First-principles data

[r2SCAN ΔSCF] In-Ga-Zn oxide (amorphous, 2:1:2 metal atomic ratio), In atom (with a share of the trapped electrons; neighbours O at 2.19, 2.19, 2.25 and 2.29 Å; nearest metal In at 2.85 Å; 1.97 Å from the defect) at an O vacancy holding one H (charge -1; as H on metal; the missing O was bonded to 2 In and 2 Zn; nearest metals In at 2.0 Å, Zn at 2.0 Å, In at 2.1 Å, Zn at 2.3 Å and Ga at 3.4 Å) (remark: not checked against measurements; a learned potential made the glass; it may ionize in a larger cell; metals trap two of the electrons, and in HSE06 such forms are almost never as stable as charge +1; without the cell's charged background, about 0.2 eV higher per unit of positive charge): core-electron binding energy shift ΔCEBE of In 3d from the In mean in the defect-free film = -0.44 eV
[r2SCAN] As-doped Si3Ge (P-4m2, 0.521% of Si sites substituted, 1.9×10²⁰ cm⁻³), ordered alloy, periodic neutral dopants, 2Si+2Ge neighbor site, undoped r2SCAN lattice parameters, site sym. mm2, w/o SOC (remark: not checked against measurements; another form is close in energy, and other methods may prefer it): impurity potential seen by electrons 0.20 eV from EC at a crystal momentum transfer of 0.40 Å⁻¹ (rms matrix element × V_cell) = 53 eV Å³
[RPBE//rev-vdW-DF2] the reaction SiH3CH3* → SiH2CH3* + H* on Si-terminated tetragonal MoSi2(112) precovered with 12.1 O per nm², 1.24 nm² cell (remark: the surface itself rearranges; the layer has a lower arrangement that the search missed; may include a further rebuilding of the surface): intrinsic activation energy of the surface step, from the adsorbed reactant = 1.51 eV, activation barrier for the back reaction starting from separately adsorbed products = 1.41 eV
[PW6B95-D3(BJ)//ωB97X-D3(BJ)] gas-phase conversion of SiClF2CH3 to SiClF3 via protonolysis by HF with release of CH4: ΔH_rxn at 298 K = -129.1 kJ/mol
[r2SCAN] Ti2AlN in P63/mmc, MAX-phase structure, in shear on (0001) along [1-100], other stresses relaxed: bond distance r_Ti–Al (bond with the largest elongation, shear strain 12.7%) = 3.227 Å, bond distance r_Ti–Al (bond with the largest elongation, shear strain 13.1%) = 3.254 Å, bond distance r_Ti–Al (bond with the largest elongation, shear strain 13.6%) = 3.283 Å, bond distance r_Ti–Al (bond with the largest elongation, shear strain 14%) = 3.322 Å
[DD-PBE0 on HSE06 geometries] 4H-CSi, point defect Re_Si, 4H polytype, charge +1, spin 1, on the quasi-cubic site of Si, about C3v symmetry, nucleus: C with 4 Si at 1.87 to 1.90 Å, 4.75 Å from the atom with the most spin, mean of 6 alike: carbon-13 contact hyperfine coupling = 1.58 MHz, dipolar part of the ¹³C hyperfine interaction, (A∥ − A_iso)/2 = 0.25 MHz, spin-up minus spin-down electron count in the atom's Voronoi cell = 0.003 electrons
[r2SCAN molecular dynamics] GaSb in F-43m, Ga PKA, single 6.31 eV recoil event, 4 Sb nearest neighbours, 144-atom supercell at 0 K, initial velocity ~3° from [-1-1-1] and 68° from the vector to one of those neighbours, aimed to miss the Sb atom 4.5 Å ahead by 2.3 Å: PKA kinetic energy at t = 650.3 fs = 0.01 eV
[HSE06] As_Al substitutional defect near the Al2O3/In0.5Ga0.5As(001) interface (cation-terminated In0.5Ga0.5As face), 5.8 Å into the amorphous Al2O3 from interface 1, the upper cation-terminated (001) face of In0.5Ga0.5As against Al2O3, at a site bonded to 5 O (remark: one site in one model; one charge is only metastable; includes a wider rearrangement of the stack; not converged with the cell's size; this method missed its lab check): trap energy ET − EV for the +1/0 transition, with respect to the a-Al2O3 valence band = 0.68 eV, energy from the +1/0 transition level up to the amorphous Al2O3 CBM = 4.76 eV
[PBEsol on rescaled r2SCAN geometries] Al3Ni2 in P-3m1, self-supporting film (orientation (11-20), thickness 0.2 nm), 1 monolayer, 300 K, transport along [0001] (remark: not checked against measurements): ballistic electrical conductance per unit width with a rigid -0.2 eV shift of the Fermi level = 2.95 G₀/nm, ballistic electrical conductance per unit width with a rigid -0.1 eV shift of the Fermi level = 3.61 G₀/nm, ballistic electrical conductance per unit width with a rigid +0.1 eV shift of the Fermi level = 3.24 G₀/nm, ballistic electrical conductance per unit width with a rigid +0.2 eV shift of the Fermi level = 3.30 G₀/nm
[RPBE] SiO2 on Si0.5Ge0.5(001) with the in-plane lattice parameter of the Si0.5Ge0.5 fixed to that of Si, Si dangling bond (backed by two Si and one Ge, a centre of the Pb family) near the interface, 0.9 Å into the Si0.5Ge0.5 from interface 1, total charge 0, reaction: Si-H + HF → Si-F + H2 (remark: one path at one site in one model; not checked against measurements): reactant-state energy measured from the neutral passivated site and a gas-phase HF molecule at infinite separation = 0.15 eV, TS energy vs. isolated neutral passivated site + HF(g) = 1.54 eV, reaction energy from isolated reactants to isolated products = -0.77 eV
[r2SCAN+rVV10] surface-fluorinated monoclinic HfO2(001) bearing 7.6 bridging fluorine atoms per square nanometer, surface Hf atom (bonded to 4 O and 2 F, and to O of the adsorbate; 0.9 Å below the adsorbate-free surface's top heavy atom) beside intact adsorbed hexafluoroacetylacetone (enol), adsorbate coverage of 0.95 per nm² (remark: one of several forms of this termination; the surface is metastable, as it has a lower form; at best metastable, as a reacted form is lower): shortest Hf–O bond length = 1.94 Å, longest Hf-O bond distance = 2.41 Å, shortest Hf–F bond length = 2.09 Å, longest Hf-F bond distance = 2.19 Å, Hf–O bond length to the adsorbate = 2.06 Å
[PBEsol on HSE06 geometries] amorphous Al2O3 on amorphous In3GaZn2O8, Al on In's site with added H (charge +1; 6.9 Å into the amorphous In3GaZn2O8 from the interface; nearest its centre are O at 1.0 Å, Al at 1.4 Å and H at 1.4 Å) in a stack (remark: atoms' shifts narrowly missed their lab check; one small model of the interface): O 1s ΔBE due to the defect (initial state, single atom, r = 1.0 Å from the defect centre) = 1.06 eV, O 1s ΔBE due to the defect (initial state, single atom, r = 2.0 Å from the defect centre) = 0.12 eV, defect-induced O 1s core-level binding energy shift (initial-state approximation, single atom at 2.4 Å from the defect centre, lower-valued of 2 groups there) = -0.02 eV, change in O 1s binding energy on introducing the defect (initial-state model, single atom, higher in value of 2 kinds of site 2.4 Å from the defect centre) = 0.20 eV, O 1s ΔBE due to the defect (initial state, single atom, r = 2.5 Å from the defect centre) = -0.09 eV, In 3d ΔBE due to the defect (initial state, single atom, r = 2.7 Å from the defect centre) = 0.46 eV